Computed values

Mn3Pd11 (C2/m), on the lattice of Mn3Au11
functional: DFT-PBEsol
⟨dNN⟩: 2.827 angstrom
Pd-site bond length averaged over the 12 nearest neighbours: 2.849 angstrom